{"compound": "intermetallic ScHfGa6", "space_group": "P4/mmm", "method": "LDA", "remark": "doubtful", "DOS within ~0.2 eV of E_F [states/eV per atom]": 0.237}
{"compound": "Sc3ZnAl2", "space_group": "P4/mmm", "system": "-1.5% biaxial strain in the (110) plane", "method": "r²SCAN", "DOS within ~0.2 eV of E_F [states/eV per atom]": 0.501, "strain energy [meV per atom]": 5.451, "average in-plane normal stress (+ tensile, − compressive) [GPa]": -3.146}